DFT results

Within r2SCAN+rVV10//rev-vdW-DF2, c-CH$_{2}$CH$_{2}$CH$_{2}$CH$_{2}$CH$_{2}$CH$_{2}$CH$_{2}$CH$_{2}$/Ru(0001) (remark: the same calculation in rev-vdW-DF2 missed its lab check on binding energies) is found to have a ΔG of adsorption at 200 °C and a pressure of 10 Pa, harmonic adsorbate model of 0.09 eV, a ΔG of adsorption at 300 °C and a pressure of 10 Pa, harmonic adsorbate model of 0.34 eV and a ΔG of adsorption at 400 °C and a pressure of 10 Pa, harmonic adsorbate model of 0.60 eV.
BH$_{2}$Br on the (110) surface of molybdenum was studied in r2SCAN+rVV10//rev-vdW-DF2 (remark: the same calculation in rev-vdW-DF2 missed its lab check on binding energies; some starts fell apart, so it may be short-lived), where its ΔG of adsorption at 200 °C and a pressure of 10 Pa, harmonic adsorbate model equals -1.91 eV, its ΔG of adsorption at 300 °C and a pressure of 10 Pa, harmonic adsorbate model equals -1.65 eV and its ΔG of adsorption at 400 °C and a pressure of 10 Pa, harmonic adsorbate model equals -1.39 eV.
Within r2SCAN+rVV10//rev-vdW-DF2, CO adsorbed on Si-terminated tetragonal MoSi2(112) (remark: the same calculation in rev-vdW-DF2 missed its lab check on binding energies) is found to have a ΔG of adsorption at 200 °C and a pressure of 10 Pa, harmonic adsorbate model of 0.45 eV, a ΔG of adsorption at 300 °C and a pressure of 10 Pa, harmonic adsorbate model of 0.69 eV and a ΔG of adsorption at 400 °C and a pressure of 10 Pa, harmonic adsorbate model of 0.92 eV.